DFT results

crystal, space group, theory, result
Zr₂SeS, Imma, r2SCAN meta-GGA, average distance d_avg from Se to the 6 nearest atoms 2.791 angstrom
Pb₄Cd₂SeS₃Te₂, Cm, r2SCAN meta-GGA, average distance d_avg from Se to the 6 nearest atoms 3.057 angstrom; average distance d_avg from S to the 6 nearest atoms 2.947 angstrom
Ag₃In₃TeSe₅, Cm, GGA-PBEsol, average distance d_avg from Se to the 6 nearest atoms 2.805 angstrom; average distance d_avg from Te to the 6 nearest atoms 2.913 angstrom
SrCaPb₂TeSe₃, Pm, HSE06 hybrid DFT, average distance d_avg from Se to the 6 nearest atoms 3.110 angstrom
La₆Ge₂SeS₃, C2, r2SCAN meta-GGA, average distance d_avg from Se to the 6 nearest atoms 3.079 angstrom; average distance d_avg from S to the 6 nearest atoms 3.027 angstrom
Ba₂CaSnSe₂S₂, P2/m, r2SCAN meta-GGA, average distance d_avg from Se to the 6 nearest atoms 3.114 angstrom; average distance d_avg from S to the 6 nearest atoms 3.113 angstrom